Computed values

At the PBEsol level, the Vac_Ru× defect in NiRuSi2Zr [I-4m2, no. 119] (calculated in a cell of 25 atoms) shows a density of states within about 0.4 eV of the Fermi energy of 0.494 states/eV per atom.